DFT results

Calculations on MgCdS2 in P-4m2 with py-sc-fermi, on r²SCAN's energies with HSE06's band edges yield a Fermi energy E$_{F}$ above the valence band maximum at 700 K of 1.29 eV and a common logarithm of the number of mobile holes per cubic centimetre at 700 K of 11.2.
With py-sc-fermi, on r²SCAN's energies with HSE06's band edges, we obtain for CaAl2O4 in P21/m a Fermi energy E$_{F}$ above the valence band maximum at 700 K of 1.74 eV and a common logarithm of the number of mobile holes per cubic centimetre at 700 K of 8.2.
With py-sc-fermi, on r²SCAN's energies with HSE06's band edges, we obtain for TiSn$_{2}$O$_{6}$ in P4$_{2}$/mnm a Fermi energy E$_{F}$ above the valence band maximum at 700 K of 1.30 eV and a common logarithm of the number of mobile holes per cubic centimetre at 700 K of 10.9.
With py-sc-fermi, on r²SCAN's energies with HSE06's band edges, we obtain for La$_{6}$WO$_{12}$ in R$\bar{3}$ a Fermi energy E$_{F}$ above the valence band maximum at 700 K of 1.44 eV and a common logarithm of the number of mobile holes per cubic centimetre at 700 K of 11.4.